[PBEsol] α-cristobalite SiO2(101) with 4.9 single silanols per nm², band of the symmetric N-C stretch of CH3 bonded to N (the lower in wavenumber of 2 such; one mode per cell) at the reacting site after the step Hf-O-H* + SiH(NMe2)3 → Hf-O-SiH(NMe2)2* + HNMe2 (earlier: HfCl4 binds at O-H and loses Cl as HCl, then H2O replaces the grafted group's Cl with OH, releasing HCl (three times)), 1.6 nm² cell (remark: not checked against measurements; the product may have lower forms; rough, from few k-points): infrared band strength per cell, summed over the two in-plane axes = 73 km/mol
[PBEsol] (001) face of silicon (2×1 structure, rest of the surface covered with H), band of the umbrella of CH3 bonded to Si (one mode per cell) at the reacting site after the step SiH3CH3(g) → SiH3* + CH3* (at the two atoms of one dimer (bare Si and bare Ge)), 2.4 nm² surface cell (remark: not checked against measurements; the product may have lower forms; rough, from few k-points): infrared band strength per cell, summed over the two in-plane axes = 0.4 km/mol
[r2SCAN+rVV10] OH-terminated amorphous InGaZnO4 (6.9 OH nm⁻²), band of the O-H stretch of OH bonded to two Zn (one mode per cell) at the reacting site before the step O-H* + Si(OEt)4 → O-Si(OEt)3* + EtOH, 1.2 nm² surface cell (remark: not checked against measurements; one small patch, and a learned potential made the glass): surface-normal component of the infrared intensity per cell = 13 km/mol
[PBEsol] β-Si3N4(0001) with surface densities of 6.0 nm⁻² for OH and 6.0 nm⁻² for NH, band of the antisymmetric deformation of CH3 bonded to Si (6 modes per cell) at the reacting site after the step O-H* + SiMe3(NMe2) → O-SiMe3* + HNMe2, 1.5 nm² surface cell (remark: not checked against measurements; the product may have lower forms): surface-normal component of the infrared intensity per cell = 14 km/mol
[r2SCAN+rVV10] Ir(111), with a quarter layer of O in fcc hollows (2×2), band of the antisymmetric deformation of CH3 bonded to Pt (6 modes per cell) at the reacting site after the step Pt(MeCp)Me3 → C9H15Pt* + H* (Pt(MeCp)Me3 dissociates at a C-H bond of the ring's methyl), 1.0 nm² surface cell (remark: not checked against measurements; the product may have lower forms): surface-normal component of the infrared intensity per cell = 8.0 km/mol